Simulation summary

Ru(C5H5)2 adsorbed on the clean W(110) surface (molecular adsorption, coverage 0.88 nm⁻²) was studied in vdW-DF2 (remark: partly dissociated, with a bond stretched by over 18%), where its min. d(Ru–W), adsorbate Ru to surface W equals 2.48 angstrom.